First-principles data

[DFT-r2SCAN] (10-10)-oriented TaNbN2 surface in P-62m, slab thickness = 5.9 Å: work function = 4.30 eV
[DFT (LDA)] MgNiN in P4/mmm, (110) surface, 8.8 Å film: work function = 4.27 eV
[SG4] (11-20)-oriented CoPdGe2Si2 surface in R3m, slab thickness = 5.9 Å: work function = 4.66 eV
[HSE03+SOC] (110)-oriented BaPdZnSb2 surface in P4/nmm, slab thickness = 9.5 Å: work function = 3.56 eV
[DFT (LDA)] Pd2Ni, thin film exposing the (001) face, ~12 Å slab cut parallel to {110} of the cubic parent structure, with Rh occupying the outermost Pd sites: work function = 4.67 eV
[DFT-PBEsol] (100)-oriented CoPtCu surface in I4mm, slab thickness = 5.3 Å: work function = 5.00 eV
[DFT-r2SCAN] (110)-oriented L21 TaNi2Al surface, slab thickness = 10.5 Å: work function = 4.50 eV
[DFT-r2SCAN] WRh in Pmma, (100) surface, 13.2 Å film: work function = 4.79 eV
[DFT-HSE06] AgCuNiSn in P21/m, (010) surface, 6.5 Å film: work function = 4.55 eV
[DFT-r2SCAN] SiBiTe3, bismuth-site tin (Sn_Bi) in a sheet, 16.7% Sn substitution: work function = 4.99 eV
[DFT-PBEsol] (11-20)-oriented Mg6Ir2Ag surface in P-3m1, slab thickness = 4.5 Å: work function = 3.41 eV
[DFT-HSE06] RhPt2Ni2Al5, (110) film, about 8 Å thick (on the ordered crystal's own axes), with Ag for the outermost Pt: work function = 4.76 eV
[WC] (100)-oriented WRh2Cu surface in I4/mmm, slab thickness = 5.8 Å: work function = 4.77 eV
[r²SCAN+rVV10] (110)-oriented La2Ni3Si2 surface in C2/m, slab thickness = 10.4 Å: work function = 3.04 eV
[DFT-r2SCAN] (010)-oriented Ca2Pt2In surface in C2/c, slab thickness = 5.6 Å: work function = 3.32 eV
[DFT-PBEsol] (0001)-oriented TaCo3 surface in P63/mmc, slab thickness = 4.1 Å: work function = 5.04 eV
[DFT-HSE06] Ir3Co, thin film exposing the (100) face, ~8 Å thick, outermost Co replaced by Fe (remark: doubtful): work function = 5.01 eV
[DFT-r2SCAN] (110)-oriented TiRuFeGe surface in F-43m, slab thickness = 4.2 Å (remark: doubtful): work function = 4.08 eV
[DFT-PBEsol] Ti2AlC in R3m, (11-20) surface, 9.1 Å film: work function = 3.11 eV
[DFT-r2SCAN] Pt4NiCu4 in I4/mmm, (001) surface, 3.7 Å film (remark: doubtful): work function = 5.15 eV
[HSEsol] (100)-oriented Ca6ZnAl surface in I4/mmm, slab thickness = 7.9 Å: work function = 3.03 eV
[DFT-PBEsol] Ba2SrIn2As4 in C2/m, (010) surface, 8.7 Å film: work function = 3.14 eV
[BLYP] Zr3Se, (110) film, about 8 Å thick: work function = 2.38 eV
[PBEsol+D3(BJ)] (100)-oriented MgGa2Al2 surface in I4/mmm, slab thickness = 8.2 Å: work function = 4.35 eV
[r²SCAN+SOC] (10-10)-oriented MnIr3Al2 surface in P-3m1, slab thickness = 3.7 Å: work function = 4.64 eV
[DFT-HSE06] (11-20)-oriented Pt2AgB surface in R3m, slab thickness = 9.1 Å: work function = 4.74 eV
[DFT-PBEsol] (010)-oriented Ba2InPbP surface in P21/m, slab thickness = 7.1 Å: work function = 3.54 eV
[DFT-r2SCAN] Hf2ZrNi in P4/mmm, (110) surface, 4.5 Å film: work function = 3.99 eV
[DFT-r2SCAN] (100)-oriented Ti5WZn2 surface in I4/mmm, slab thickness = 6.8 Å: work function = 4.34 eV
[DFT-r2SCAN] (100)-oriented TiRh2Al surface in I4/mmm, slab thickness = 6.2 Å: work function = 4.46 eV
[DFT-PBEsol] Ba5Ca, thin film exposing the (10-10) face, ~13 Å thick ({11-20} of the parent hexagonal lattice), outermost Ba replaced by Sr: work function = 2.55 eV
[DFT (LDA)] WCo2Pt in I-4m2, (100) surface, 7.3 Å film: work function = 5.23 eV